* AuBi (Fm-3m, no. 225): r²SCAN+rVV10 permittivity at 633 nm (ε1) -27, permittivity at 633 nm (ε2) 31